ordered Ge1.5Si1.5N4 [R3] by MACE-MPA-0 (machine-learned potential) (remark: without LO-TO splitting) -> highest phonon wavenumber at q = 0 (without LO–TO splitting) 877 cm-1
Fe2PtNi2 [Cm], (001) biaxial strain, ε = -1.5% by DFT-PBEsol -> distance from nickel to the furthest atom in its first coordination sphere 2.668 angstrom, ε_⊥ (normal to the (001) plane) 1.720 %
InN (indium nitride) [P6_3/mmc] by DFT-PBEsol -> energy difference ΔE with respect to the wurtzite phase 334.6 meV/atom
TaN (tantalum nitride) [P6_3/mmc], using the MoN cell parameters by DFT-PBEsol -> bulk elastic modulus 497 GPa; vs expt.: unstrained TaN (phase not stated): bulk modulus = 288 GPa
In6P5As [Pm] by DFT-PBEsol -> formation energy -0.20 eV/atom
BN (boron nitride) [F-43m], (001) biaxial strain, ε = -1.6% by GFN1-xTB (tight binding) -> elastic strain energy 8.195 meV/atom, average in-plane stress (tensile positive) -14.27 GPa
B2 RuTa [Pm-3m] by DFT-PBEsol -> N(E) within ~0.2 eV of E_F 1.537 states/eV per atom, average v_F 3.477 10⁵ m/s
SnPbSi14 [P-42m] by GFN1-xTB (tight binding) -> frequency of the lowest Γ-point optical mode (negative values denote imaginary frequencies) 54.30 cm-1
Ag2CuSn [P2_1/m], (001) biaxial strain, ε = +3% by DFT-r2SCAN -> average volume per atom 17.6 Å³/atom
cubic double perovskite strontium gallium tantalate, (110) biaxial strain, ε = +2% by HSE06@PBE -> computed electronic band gap 5.66 eV
CoCuAl [P3m1] by DFT-PBEsol -> stiffness matrix element C12 114.2 GPa, stiffness matrix element C13 83.68 GPa, stiffness matrix element C33 284.8 GPa, stiffness matrix element C44 57.56 GPa, highest spin magnetic moment among all atomic sites 0.995 Bohr magnetons, unscreened plasma energy averaged over polarisation directions 4.911 eV
CoCuGeSi [Pm], uniaxial [010] strain of -0.8% by DFT-PBEsol -> distance from germanium to the furthest atom in its first coordination sphere 2.752 angstrom, mean transverse strain ε_trans 0.319 %
AuNiSn2 [P3m1] by DFT-PBEsol -> formation energy -0.28 eV/atom
ordered SrHf0.5Ti0.5O3 [I4/m] by DFT-PBEsol -> a 5.610 angstrom, lattice parameter c 8.067 angstrom, ρ_calc 6.508 g cm⁻³, nearest-neighbor distance averaged over all atoms 2.099 angstrom
Li2Ag [P6/mmm] by DFT-PBE -> N(E) within ~0.2 eV of E_F 0.343 states/eV per atom, average v_F 7.946 10⁵ m/s, polycrystalline shear modulus in the Voigt-Reuss-Hill approximation 13.50 GPa, isotropic Young's modulus in the Voigt–Reuss–Hill (VRH) scheme 35.78 GPa, stiffness matrix element C11 50.04 GPa, stiffness matrix element C12 24.72 GPa
orthorhombic tridymite (silica) [C222_1], biaxially strained by +3% in the (100) plane, cell otherwise fixed by BKS (force field) -> elastic strain energy 8.529 meV/atom, average in-plane stress (tensile positive) 3.060 GPa